Q: What does RPBE give for grain-boundary diffusion of O along the Σ11 (113)[1-10] symmetric tilt boundary of fcc Rh (remark: the same calculation in r2SCAN missed its lab check)?
A: The oxygen interstitial migration energy in the [1-10] direction is 0.57 eV and the oxygen interstitial migration energy in the [33-2] direction is 1.26 eV.

Task: estimate the r2SCAN meta-GGA result for GB diffusion of O in the Σ5 (310)[001] symmetric tilt GB of fcc Cu (remark: this method missed its lab check).
Answer: oxygen interstitial migration energy in the [001] direction 0.36 eV and oxygen interstitial migration energy in the [1-30] direction 0.77 eV

Q: What does RPBE give for O diffusion in the Mo bulk (remark: the same calculation in r2SCAN missed its lab check; the saddle lies below the minimum in this method, so it's no true barrier)?
A: The migration barrier of the interstitial O is -0.10 eV.